Calculated properties

Task: estimate the transition-state theory on r²SCAN+rVV10 (no better than guessing on published processes) result for the initial uptake of (cyclopentadienyl)trimethoxohafnium after the inhibitor bis(dimethylamino)dimethylsilane (100 Pa; a full layer wherever it stays) on W(110) (clean) vs. a-SiO2 (4.1 OH nm⁻²) (precursor at 10 Pa) (remark: this method missed its lab check on sticking probabilities; first steps on ideal surfaces, not a film's selectivity; one patch of a glass that a learned potential made; the slab has a lower form; this approach missed its lab check on selectivity; uptake on SiO2 is rough; uptake on W(110) is rough).
Answer: log10(R_W(110)/R_SiO2) for uptake at 150 °C -9.0, log10(R_W(110)/R_SiO2) for uptake at 250 °C -7.6 and log10(R_W(110)/R_SiO2) for uptake at 350 °C -6.5